| crystal | space group | case | method | remark | result |
|---|---|---|---|---|---|
| Ni$_7$Sn | Fm$\bar{3}$m | Ni-site Pt (next to 12 Ni), site fraction 1/28 | LDA (VWN) | doubtful | total spin magnetic moment of the cell 6.817 μB |
| Nb$_2$Ti | I4/mmm | neutral Ti vacancy, supercell size: 27 atoms | r2SCAN meta-GGA | - | largest displacement of a host atom 0.219 Å |
| LaPd5P | P4/mmm | Se substituting for P, 1 in 4 | r2SCAN meta-GGA | - | a-axis length 4.123 Å; c-axis lattice parameter 7.180 Å; mean dopant–neighbour distance over the 8 closest atoms 2.584 Å; relative change in mean atomic volume 1.725 % |
| SrIrZn2 | R3m | Ba substituting for Sr, 1 in 8 | r2SCAN meta-GGA | - | a-axis length 4.364 Å; c-axis lattice parameter 16.21 Å; mean dopant–neighbour distance over the 11 closest atoms 3.428 Å; relative change in mean atomic volume 0.903 % |
| HfS$_6$SnZr | - | 2D sheet | r2SCAN meta-GGA | - | IP 6.99 eV |
| Co$_8$Fe$_2$MnNi | Cmm2 | neutral Co vacancy (next to 11 Co and 1 Ni), supercell size: 36 atoms, reference: pure elements | r2SCAN meta-GGA | doubtful: the cells may differ in a second way, such as a distortion that only some of them made, so their differences needn't come from the stated change | formation enthalpy 1.75 eV |
| GeNaP (11$\bar{2}$0) surface | P6$_3$mc | d$_{slab}$ = 10.9 Å | r2SCAN meta-GGA | - | surface formation energy 0.77 J/m2 |
| CTi$_2$V | P6$_3$/mmc | - | r²SCAN+rVV10 | doubtful: the cell's symmetry or starting geometry may have kept it from a lower structure | electronic density of states near the Fermi level (within about 0.4 eV) 0.941 states/eV per atom |
| Al$_2$As$_2$Ga$_5$Sb$_5$ | P1 | Sb-site P (site 1 of 5), site fraction 1/10 | HSE06 hybrid DFT | - | calculated largest spacing between adjacent energy levels near the Fermi level 0.824 eV; calculated electronic gap between occupied and empty levels 0.824 eV |
| ScZnIn2 | - | (001) film, about 7 Å thick ({0001} on the underlying hexagonal axes), with Ga for the outermost In | TM | - | electronic density of states near the Fermi level (within about 0.2 eV) 0.599 states/eV per atom |
| Pt3Cu2 | P4/m | (110) surface, 17.2 Å film | BEEF-vdW | - | electronic density of states near the Fermi level (within about 0.2 eV) 0.936 states/eV per atom |
| IrMgP | Pnma | Mg-site Al, site fraction 1/8 | r²SCAN+SOC | doubtful: it includes the strain energy of another functional's geometry | substitutional energy 1.14 eV |